Q: What does r2SCAN molecular dynamics give for the recoil ejection of Al from the surface of initially bare Al(100), then modified (added F: 12.6 per nm²) (kick along the outward normal to the Al atom, which has 6 Al-F and 2 Al-Al bonds to the surface and lies 1.16 Å below the highest atom, 1.27 nm² cell at 0 K, one trajectory after a recoil of 13.11 eV)?
A: The maximum force opposing ejection of the Al atom is 10.45 eV/Å, the upward shift of the aluminum atom where the force is largest is 0.71 Å, the polar ejection angle θ as the Al clears the surface is 0 degrees, the tangential kinetic energy of the aluminum atom as it breaks free of the surface is 0.00 eV, the instantaneous kinetic energy of the substrate atoms as the Al breaks clear is 2.13 eV and the greatest atomic displacement in the substrate at the instant the recoiling Al escapes is 1.20 Å.

Q: What does RPBE give for diffusion of the Au_W-V_W complex in W (path: the lowest for long-range travel) (remark: the same calculation in PBEsol missed its lab check)?
A: The migration volume (positive if pressure raises the barrier) is 1.2 Å^3, the minimum ∂Em/∂ε_biax over orientations, (110) plane, tensile strain positive is -79 meV/%, the rate of change of the diffusion barrier with equibiaxial tensile strain in the (110) plane, highest value over orientations is 51 meV/%, the minimum strain derivative of the migration barrier over orientations, uniaxial stress along [100] (tensile strain positive) is -17 meV/% and the largest (most positive) strain coefficient of the migration energy among orientations, under uniaxial tension along [100] is 6 meV/%.

Task: estimate the r2SCAN+rVV10 result for the reaction OH* + NH3 → NH2* + H2O (surface group's replacement) on hydroxylated wurtzite ZnO(0001), with 5.6 bridging OH per nm² (1.08 nm² cell) (remark: not checked against measurements; the polar slab has an unscreened field; the product isn't quite the equation's).
Answer: forward reaction barrier from the adsorbed state 0.41 eV, TS energy vs. separated reactants -0.71 eV, reverse reaction barrier relative to the adsorbed product state 0.00 eV and overall energy barrier including desorption (largest rise from any state to a later one) 1.54 eV

Task: estimate the ωB97M-V//r2SCAN+rVV10 result for the ligand transfer F* + SiCl3(CH3) → Cl* + SiFCl2(CH3), which hands Cl to a top Sc atom (originally bonded to 5 F) on 5-coordinated surface site of ScF3 (100) (A = 1.62 nm² per surface cell) (remark: not checked against measurements).
Answer: adsorption energy of the reactant in the initial state, negative when bound -0.82 eV, reaction energy ΔE = E(separated products) − E(separated reactants) -0.52 eV, reaction energy from the separated reactants to the adsorbed products, before desorption -1.03 eV and energy change on desorption of the gaseous product 0.51 eV

Q: What does DFT (LDA) give for HfO2 (polar orthorhombic Pca2₁) doped with Mg on 6.25% of the cation sublattice and charge-balanced by vacancies on 3.12% of O sites (Hf30Mg2O62 SQS (one configuration), (111) film strained biaxially by +2%, collective polarization reversal, o-t-o path) (remark: the same calculation in r2SCAN+rVV10 missed its lab check; the tetragonal structure is distorted; real films switch at far lower fields)?
A: The theoretical intrinsic coercivity from the steepest slope of the polarization-reversal path, forward is 10.8 MV/cm and the ideal coercive field from the steepest point of the switching energy profile, backward is 10.2 MV/cm.

Q: What does rev-vdW-DF2 give for Al(N(CH3)2)3Cl adsorbed on Al/Cu-terminated θ-CuAl2(101) (remark: the surface itself rearranges)?
A: The shortest Al–Cu bond length between adsorbate and surface is 2.60 Å, the shortest Al_ads–Al_surf distance is 3.00 Å, the shortest N–Al bond length between adsorbate and surface is 1.96 Å, the length of the longest Al-N bond within the adsorbed species is 2.13 Å, the length of the longest C-N bond within the adsorbed species is 1.50 Å and the Al–Cl bond length in the adsorbate is 2.23 Å.

Q: What does HSE06 on r2SCAN geometries give for a Ga atom (bonded to 4 O at 1.83 to 1.93 Å) in amorphous 1:3:6 indium-gallium-zinc oxide (defect-free, melt-quenched sample 5) (remark: such values missed their lab check; a learned potential made the glass; the sign means little, as η is near 1)?
A: The ⁷¹Ga QCC (C_Q) is 10.6 MHz.

Task: estimate the DFT (r2SCAN) result for Mg at the coincidence interface of W(001) with TiN(001) (one solute atom per 0.80 nm², matched at 8:9 surface cells, rotated by 45°, TiN strained by -0.2% and -0.2%) (remark: not checked against measurements; an idealized interface, with no sites tried inside the TiN).
Answer: segregation energy at the preferred site with respect to the substitutional position in bulk W (negative = exothermic) -1.32 eV